DFT results

According to HISS, a neutral Ir interstitial in tetragonal La2VIr4Si3 (space group P-4m2) (30-atom host supercell) (remark: doubtful) has a M_tot per cell of 5.203 μB. According to r²SCAN, a neutral F interstitial in BaLaNO (space group Pmc21) (32-atom cell) (remark: doubtful) has a M_tot per cell of 0.993 μB. According to TASK, a neutral Yb monovacancy in rhombohedral ytterbium borate (space group R-3c) (40-atom host supercell) (remark: 4f levels left out; 4f moments left out) has a M_tot per cell of 2.985 μB and a largest single-site spin moment (m_max) of 0.319 μB. At the LDA level, a Hf substitutional on Te (6-fold site) in rhombohedral Te4O9 (space group R-3) (1-in-16 replacement) shows a M_tot per cell of 1.937 μB and a largest single-site spin moment (m_max) of 0.091 μB. At the GGA-PBEsol level, a Hf substitutional on Nb in pyrochlore potassium niobate (1-in-8 replacement) (remark: doubtful: the moment doesn't fit the electron count, so bands are partly filled on this k-mesh) shows a M_tot per cell of 0.806 μB and a largest single-site spin moment (m_max) of 0.047 μB. According to HSE, a neutral Gd monovacancy in rhombohedral KGdTe2 (space group R-3m) (28-atom host supercell) has a M_tot per cell of 39 μB and a largest single-site spin moment (m_max) of 6.895 μB. According to HLE16, a Lu substitutional on Ta in wolframite-type scandium tantalate (1-in-4 replacement) has a M_tot per cell of 2.002 μB and a largest single-site spin moment (m_max) of 0.631 μB. According to r²SCAN, a Zn substitutional on Al in tetragonal Al2SiS (space group I-42d) (1-in-32 replacement) has a M_tot per cell of 1 μB and a largest single-site spin moment (m_max) of 0.139 μB.